Simulation summary

La3Pd8Zn [R3m] | DFT-r2SCAN | Pd–Pd nearest-neighbor distance: 2.71 Å | shortest Pd–Zn bond length: 2.71 Å | shortest La–Pd bond length: 2.99 Å
PbGe₄O₉ (lead tetragermanate) [P321] | DFT-r2SCAN | shortest Ge–O bond length: 1.74 Å | shortest Pb–O bond length: 2.64 Å